First-principles data

bare Au(111), ordered monolayer of the phosphonic acid C6H7O3P (R-PO(OH)2 → RPO3* + H2, R = phenyl), 4.58 molecules per nm², 2 per cell by r2SCAN+rVV10 on rev-vdW-DF2 geometries (remark: not checked against measurements; without the herringbone reconstruction) => reaction energy per molecule (from the uncoated surface and the gas, negative if favourable) 0.78 eV, work function of the uncoated surface 5.29 eV